Computed values

At the r²SCAN+rVV10 level, a gain peak (mostly the scissor of CH2 bonded to C and Si) in the infrared difference spectrum (after less before, reacting groups only, field normal to the surface, 20 cm-1 line width) of the step O-H* + Si(nPr)Cl3 → O-Si(nPr)Cl2* + HCl on hydroxylated m-HfO2(-111) surface (OH coverage: 2.3 nm⁻² terminal, 2.3 nm⁻² bridging) (1.3 nm² cell) (remark: such values missed their lab check in r2SCAN+rVV10; the product may have lower forms) shows a harmonic wavenumber of 1432 cm-1. At the RPBE at r²SCAN's lattice level, vanadium (V, which isn't a vacancy) on Si's site next to interstitial C in 4H-SiC (P63mc) (4H polytype, charge +1, C3v symmetry, local vibrational mode: the only one, mainly a stretch of C-C) (remark: the ground state's spin is unsure) shows a harmonic wavenumber of 1581 cm-1. At the HSE06 at r²SCAN's lattice level, iron substituting for gallium adjacent to beryllium in an interstitial position in GaN (charge +1, Cs symmetry, local vibrational mode: the highest of 7) shows a harmonic wavenumber of 911 cm-1. At the r²SCAN+rVV10 level, the band of the symmetric stretch of H bonded to Ge and Si (one mode per cell) at the reacting site after the step Ge2H6(g) → Ge2H5* + H* (at the two atoms of one dimer (bare Ge and bare Ge)) on clean Si(001)-2×1 (2.4 nm² cell) (remark: the product may have lower forms) shows a harmonic wavenumber of 921 cm-1 and a harmonic wavenumber with D in place of H of 656 cm-1.